| Compound | Space group | Case | Method | Result |
|---|---|---|---|---|
| chalcopyrite CuTlS2 | I-42d | neutral vacancy on the S sublattice (V_S), 32-atom cell | DFT-r2SCAN | theoretical highest occupied to lowest unoccupied eigenvalue gap 0.000 eV |
| HfGeO4 | I41/a | Pd substituting for Hf, 1 in 8 | GW (G0W0 from r2SCAN) | theoretical highest occupied to lowest unoccupied eigenvalue gap 2.791 eV |
| GeSH2 | Cm | neutral S antisite on the Ge site (S_Ge), 36-atom cell | DFT-HSE06 | theoretical highest occupied to lowest unoccupied eigenvalue gap 1.233 eV; total magnetization of the cell 2 Bohr magnetons; maximum local spin moment 0.508 Bohr magnetons |
| Ga6AlN7 | R3m | Ge incorporated on the Ga sublattice (Ge_Ga) (site 5 of 6), 16.7% Ge | DFT-PBEsol | theoretical highest occupied to lowest unoccupied eigenvalue gap 0.000 eV |